First-principles data

Calculations on the Y$_2$Ta$_2$C$_3$(001) surface (space group C2/m) (thickness t = 5.4 Å) with r2SCAN yield a γ$_{surf}$ of 2.02 J m⁻².
Calculations on the ZnSb$_2$(100) surface (space group P2$_1$/c) (thickness t = 9.8 Å) with r2SCAN+SOC (remark: doubtful: it includes the strain energy of another functional's geometry) yield a γ$_{surf}$ of 0.29 J m⁻².
With SOGGA, we obtain for the Cu$_2$ZnCl$_4$(101) surface (space group I$\bar{4}$2m) (thickness t = 9.5 Å) (remark: doubtful: it includes the strain energy of another functional's geometry) a γ$_{surf}$ of 0.09 J m⁻².
With HISS, we obtain for the (110) surface of Ta5WMo4 (space group P4/mmm) (6.8 Å film) (remark: doubtful: it includes the strain energy of another functional's geometry) a γ$_{surf}$ of 3.32 J m⁻².